RPBE ΔSCF on r2SCAN+rVV10 geometries predicts that a C atom (in C3H9Si; bonded to 3 H and Si, and to Ta of the surface; one of 2 alike) of reacted SiHMe3 (split into C3H9Si (on Ta) and H (on Ta)) on adsorbate-free Ta(110) (0.81 nm⁻² coverage) (remark: not checked against measurements; other products may be lower) has a core-level C 1s binding-energy shift (relative to C bonded to 3 H and Si in gaseous SiHMe3, after adding the adsorbate-free surface's work function) of -1.30 eV. r2SCAN+rVV10 predicts that an O vacancy with added H near the interface of amorphous HfO2 on monolayer MoS2 (1.1 Å into the amorphous HfO2 from interface 1) (remark: one site in one model; the defect moves or rebonds away from this site; a lower structure may be missing; the passivant doesn't stay bonded at the defect; includes a wider rearrangement of the stack; not checked against measurements) has a binding energy of H relative to a free H atom (positive if bound), charge state +2 before and after binding of -1.13 eV, a binding energy (positive if bound) relative to a free H atom, Fermi level at the VBM of monolayer MoS2 of 4.26 eV, a ΔE_b (positive if bound) vs. a free H atom, E_F = (E_VBM + E_CBM)/2 of monolayer MoS2 of 3.39 eV and an E_bind (free H atom reference, >0 = bound), E_F = E_CBM of single-layer MoS2 of 2.53 eV. r2SCAN+rVV10 gives a surface O atom (bonded to H and 3 Y; 0.2 Å above the adsorbate-free surface's top heavy atom) beside reacted HCl (split into Cl (on Y) and H (on O)) on bare (111) surface of cubic bixbyite Y2O3 (0.52 nm⁻² coverage) (remark: other products may be lower) an O-H bond distance of 0.96 Å, a minimum bond distance r_min(O–Y) of 2.39 Å and a distance from O to its farthest bonded Y neighbor of 2.42 Å. r2SCAN gives the (v_N–B_Si) defect complex in β-Si3N4 (N site, CN = 3 (Si), d_avg = 1.73 Å, M = 1 μB (q = +1), 0 μB (q = 0)) (remark: one charge is never the lowest (negative U); from an extrapolated curve; such values missed their lab check) an energy released on relaxing charge state +1 from the equilibrium geometry of charge state 0 to its own of 1.29 eV and a Huang–Rhys factor in charge state +1, starting from the geometry of charge state 0 of 34.